First-principles data

Formula; Space group; Theory; Remark; β (conventional cell) [deg]
CdSCl; P2₁/m; PBE+D3(BJ); doubtful; 99.87